First-principles data

K$_4$LiCuAsP in Cm was studied in GGA-PBEsol, where its mean electron mass equals 0.26 electron masses.
SnSi$_2$O$_6$ in C222 (-1.2% biaxial strain in the (001) plane) was studied in mBJ, where its mean electron mass equals 0.84 electron masses.